Calculated properties

Q: What does r2SCAN meta-GGA give for germanium in silicon (001) strained by −2% and exposed to selenium at Δμ = −0.17 eV?
A: The surface energy γ is 0.512 J m⁻², the surface-clearing potential is -1.01 eV, the absolute chemical potential offset from the nearest phase boundary is 0.84 eV and the energy of the segregated relative to the unsegregated state is -0.0128 eV.